* MoNi2Zn, (110) film, about 7 Å thick, with Cr for the outermost Mo: PBEsol average nearest-neighbor distance ⟨d<sub>NN</sub>⟩ 2.468 Å, z<sub>max</sub> − z<sub>min</sub> of the atomic positions 5.717 Å, substituent–host NN distance in the slab 2.505 Å
* IPtSr<sub>2</sub> [P2<sub>1</sub>/m], neutral Sr-site vacancy (7-fold site), 32-atom cell: HSE03 near-Fermi-level density of states (DOS, window half-width ≈ 0.4 eV) 0.313 states/eV per atom
* AlSb<sub>2</sub>Y<sub>6</sub> [P-62m], neutral antisite Al on the Sb sublattice, 27-atom cell, from the pure elements: MACE-MPA-0 (machine-learned potential) ΔE<sub>f</sub> 1.79 eV
* CoPd2 [C2/m]: HSE03 near-Fermi-level density of states (DOS, window half-width ≈ 0.2 eV) 0.320 states/eV per atom, electron spin polarization in an energy window around E<sub>F</sub> -35.25 %, maximum local spin moment 2.424 μ_B
* Cd<sub>2</sub>Th [P6/mmm], substitutional In impurity at the Cd site, 16.7% In: PBEsol near-Fermi-level density of states (DOS, window half-width ≈ 0.4 eV) 0.738 states/eV per atom
* thortveitite-type indium germanate [C2/m]: mTASK theoretical largest gap near E<sub>F</sub> 3.980 eV, theoretical energy gap between occupied and unoccupied states 3.980 eV [measured: band gap 4.43 eV]
* CaSi<sub>2</sub>Zn<sub>2</sub>(100) surface [I4/mmm], 4.2 Å film: PET-MAD-S 1.6 (machine-learned potential) E<sub>surf</sub> 0.97 J/m^2
* C<sub>2</sub>NTi<sub>9</sub>Zn<sub>3</sub> [P-3m1]: HISS theoretical band gap 0.00 eV